- ZnO(10-10) (wurtzite, clean surface), surface Zn atom (bonded to 3 O, and to Cl of the adsorbate; 0.1 Å above the adsorbate-free surface's top heavy atom; one of 3 alike) beside reacted MoO2Cl2 (split into ClMoO2 (on O and Zn) and Cl (on Zn)), adsorbed at an areal density of 0.75/nm²: r2SCAN ΔSCF on r2SCAN+rVV10 geometries (remark: its lab check passed, but had no case like this; its calibration, in a metal, may not carry over; other products may be lower) Zn 2p3/2 core-level binding energy (CLBE, from the surface's pre-adsorption vacuum level, aligned to one measured peak) 1026.71 eV